SrCa5S2Se4 (No. 12) | rev-vdW-DF2 | hole mass (harmonic mean over directions) 0.458 m_e
Cs2NaAlBr6 (No. 225) | PET-OMat-S (machine-learned potential) | longitudinal speed of sound in a polycrystal 2.644 km/s | transverse speed of sound in a polycrystal 1.492 km/s | elastic Debye temperature 152.6 K
SrCdSbH (No. 156) | MACE-MPA-0 (machine-learned potential) | lowest optical phonon at the zone centre (negative if imaginary) 92.76 cm⁻¹
Y2GaSi2 (Immm) | PBEsol | density of states within about 0.2 eV of the Fermi level 0.495 states/eV per atom | shear modulus (Hill average) 54.61 GPa | Young's modulus (Hill average) 136.1 GPa | Drude plasma energy (mean over directions) 4.359 eV | resistivity times mean free path, ρλ (mean over directions) 15.36 10⁻¹⁶ Ω m² | Poisson's ratio (Hill average) 0.246